compound	symmetry	system	method	result
Al6CuNi3	P3m1	Zn replacing Cu (ZnCu), substitution level 1/4	GGA-PBEsol	electronic density of states near the Fermi level (within about 0.4 eV) 0.222 states/eV per atom
Mo3Ti5	P4/mmm	(110) slab, film thickness 11.2 Å	vdW-DF3-opt2	electronic density of states near the Fermi level (within about 0.2 eV) 1.413 states/eV per atom